First-principles data

Compound	Space group	Method	Electronic permittivity by r2SCAN
Rb3TaSe4	Pnma, #62	r2SCAN	3.82
chalcopyrite BeSnAs2	I-42d, #122	r2SCAN	11.41
CuPt-ordered Ga2AsP	R3m	r2SCAN	10.33
ErVO4	I41/amd, #141	r2SCAN	4.01
Tl2Cu2Hf3Se8	C2/m, #12	r2SCAN	9.91
Cd2Ge2AsP3	C2, #5	r2SCAN	11.54
RbScO2	P63/mmc	r2SCAN	3.76
PbMg3Ga8Sn4N16	I-4m2, #119	r2SCAN	7.14
Nb2O2(Se2O5)(SeO3)2	Pc, #7	r2SCAN	4.37
GeAs2Se4	R-3m	r2SCAN	31.75
MgGaAlO4	P4122, #91	r2SCAN	3.24
KAgZrS3	Cmcm, #63	r2SCAN	6.90
Zn4Te3Se	P-43m, #215	r2SCAN	7.53
Hg3(AsO4)(BO3)	Pna21, #33	r2SCAN	4.35
MgZn4S5	I-4, #82	r2SCAN	5.04
Ag2VO2(AsO4)	P-1, #2	r2SCAN	4.77
BeGeN2	Pca21, #29	r2SCAN	5.12
LuCuS2	P3m1, #156	r2SCAN	7.47
MgHgO2	R-3m, #166	r2SCAN	4.86
CdIn2F4	I4/mmm, #139	r2SCAN	4.02
Ag2HgGeTeSe3	P1, #1	r2SCAN	10.09
InTa7O19	P-6c2	r2SCAN	5.21
Au2S	Pn-3m	r2SCAN	6.76
P4O9	R-3c, #167	r2SCAN	2.66